DFT results

With rev-vdW-DF2, we obtain for Al5P4Sb [Imm2] a mh* (harmonic average over directions) of 0.348 mₑ.

Calculations on Al₄PAs₂Sb [I4̄] with GGA-PBEsol yield a mh* (harmonic average over directions) of 0.247 mₑ, an arithmetic mean of the Voigt and Reuss shear moduli of 37.61 GPa, a Hill Young's modulus EH of 95.66 GPa, a C11 of 104.4 GPa, a C12 of 52.64 GPa and a C13 of 52.80 GPa.

With r²SCAN+rVV10, we obtain for InScAg₂S₄ [I4̄] a mh* (harmonic average over directions) of 2.041 mₑ.

Calculations on V₂InAlO₈ [C2/m] with GGA-PBEsol (remark: doubtful) yield a mh* (harmonic average over directions) of 1.975 mₑ.

Calculations on KH₂I [Pmmn] with r²SCAN+D3(BJ) yield a mh* (harmonic average over directions) of 1.481 mₑ.

With r²SCAN+SOC, we obtain for Zn₄SSeTe₂ [P3m1] a mh* (harmonic average over directions) of 0.257 mₑ.

Calculations on AlRbBr₅Cl [P1] with r²SCAN+D3(BJ)-ATM (remark: doubtful) yield a mh* (harmonic average over directions) of 6.029 mₑ.

With GGA-PBEsol, we obtain for CdTa2O6 [Imm2] a mh* (harmonic average over directions) of 1.928 mₑ, an arithmetic mean of the Voigt and Reuss shear moduli of 85.68 GPa, a Hill Young's modulus EH of 221.8 GPa, a Poisson's ratio (Voigt–Reuss–Hill average) of 0.294 and a longitudinal wave speed cL in a polycrystal of 5.977 km s⁻¹.